First-principles data

Formula; Symmetry; System; Method; Result
orthorhombic Co4Ni3Cu; #47; -; PET-OMat-S (machine-learned potential); lowest optical phonon at the zone centre (negative if imaginary) 148.3 cm⁻¹
MgZn4S3Se2; R3m; -2.4% biaxial strain in the (0001) plane; rSCAN; hole mass (harmonic mean over directions) 0.416 m_e
trigonal InGa3Se4; #156; ε_[11-20] = +0.75%, uniaxial; PBE+D3(BJ); "lattice constant a 3.839 Å; lattice constant c 16.03 Å; density 5.170 g/cm³; mean distance to the nearest neighbour 2.517 Å; shortest distance from Se to its first shell of neighbours 2.497 Å; longest distance from Se to its first shell of neighbours 2.618 Å"
L10 PdHg; -; (001) plane strained biaxially by +4.5%, remaining dimensions unchanged; PET-OMat-S (machine-learned potential); lowest optical phonon at the zone centre (negative if imaginary) 87.33 cm⁻¹
Na2HPO4; P21; +0.5% uniaxial strain along [010]; HSE06@PBE; calculated smallest direct gap 6.882 eV
orthorhombic NaLaZr2O6; #38; -; MACE-MPA-0 (machine-learned potential); energy of formation -3.27 eV/atom
monoclinic Ni3Al4; #12; -; r2SCAN meta-GGA; density of states within about 0.2 eV of the Fermi level 0.470 states/eV per atom
trigonal Cs2HfMgBr6; #164; -; r2SCAN meta-GGA; hole mass (harmonic mean over directions) 1.148 m_e